Computed values

DFT (PBEsol) predicts that Y2CoCrO6 in R-3 (on the lattice of La2CoCrO6) has a bulk modulus B0 of 112 GPa.
HSEsol predicts that NbZrC2 in No. 164 has a bulk modulus B0 of 293 GPa.
DFT-LDA gives VCo2Si2 in No. 139 a bulk modulus B0 of 214 GPa.
r2SCAN meta-GGA predicts that rhombohedral aluminium carbide has a bulk modulus B0 of 173 GPa. Experiment gives Al4C3 (R-3m) a bulk modulus of 233 GPa.
r2SCAN meta-GGA predicts that Ga6Ba5 in No. 187 (constrained to the Ba5Al6 lattice) has a bulk modulus B0 of 23 GPa.
DFT-LDA predicts that AlAgSiO4 in No. 82 has a bulk modulus B0 of 93 GPa.
SevenNet-0 (machine-learned potential) predicts that CsPO2 in P3121 has a bulk modulus B0 of 8 GPa.
MACE-MPA-0 (machine-learned potential) gives AlZnTi in No. 194 a bulk modulus B0 of 117 GPa.
PET-OMat-S (machine-learned potential) predicts that SnFe5 in No. 164 has a bulk modulus B0 of 122 GPa.
r2SCAN meta-GGA predicts that Mo5CrTa6 in No. 71 has a bulk modulus B0 of 238 GPa.
DFT (PBEsol) gives Ag5PO4Te in No. 129 a bulk modulus B0 of 77 GPa.
PBEsol+D3(BJ) gives NaAlSe2 in P-3m1 a bulk modulus B0 of 55 GPa.
MEAM (force field) gives Ni2Co2Fe in No. 160 a bulk modulus B0 of 209 GPa.
DFT (PBEsol) gives Au8Ag3 in C2/m a bulk modulus B0 of 159 GPa.
MACE-MPA-0 (machine-learned potential) predicts that ordered ZnGe0.5Si0.5As2 in No. 121 has a bulk modulus B0 of 64 GPa.
N12 predicts that PbCaBa in No. 129 has a bulk modulus B0 of 23 GPa.